Formula  Space group  Case  Method  Result
NaAlP2Se6  C2  two-dimensional (2D) nanosheet, 2 layers  rVV10  ionization potential 6.10 eV
ZrCuGe  Pnma  -  GGA-PBEsol  volume 15.8 Å³ per atom